Computed values

Crystal & Symmetry & Case & Method & Remark & Result \\
\hline
VNbS2Se2 & P-3m1 & - & DFT-r2SCAN & - & net magnetization 0.2 μB per atom \\
Sn2Pb3Si3 & Amm2 & - & TM & doubtful: the k-mesh, or the interpolation on it, may be too coarse & density of electronic states g(E) within roughly 0.2 eV on either side of the Fermi level 0.142 states/eV per atom \\
Ti10Mn8FeCo & I4/mmm & - & MACE-MPA-0 (machine-learned potential) & - & incompressibility 170 GPa \\
Fe2NiPd & P4/mmm & - & EAM (force field) & - & c44 77.60 GPa; Hill-averaged Poisson ratio 0.356; longitudinal acoustic velocity (polycrystalline average) 4.770 km/s; polycrystalline transverse sound velocity 2.253 km/s; Debye temperature ΘD from the average sound velocity 325.6 K \\
W2Mo2CrN5 & P-6m2 & P3m1 order with 18% unlike pairs & DFT-r2SCAN & - & atomic volume 10 Å^3/atom \\
PbMoF6 & P312 & - & sX-LDA & - & net magnetization 0.2 μB per atom \\
Na4CuP2 & R-3m & - & DFT-HSE06 & - & density of electronic states g(E) within roughly 0.2 eV on either side of the Fermi level 0.399 states/eV per atom \\
YScGaN3 & Imm2 & pressurized to 10 GPa & DFT-r2SCAN & - & electron effective mass m* 0.37 m₀ \\